Simulation summary

formula	system	theory	remark	ΔE of the final state (reference: passivated site alone at q = 0 and free HF) [eV]
dangling bond on a germanium atom with two Ge and one O nearest neighbors, in the vicinity of the HfO2/Ge(001) interface	0.4 Å into the Ge from interface 2, the lower (001) face of Ge against HfO2, total charge 0, reaction: among the atoms of Ge-H + HF, a step that breaks Ge-H, O-Hf, Hf-O, O-H and Hf-F and forms Ge-F, Hf-O and H-H	HSE	one path at one site in one model; an end point may not be fully relaxed; may include a change elsewhere in the stack; not checked against measurements	0.24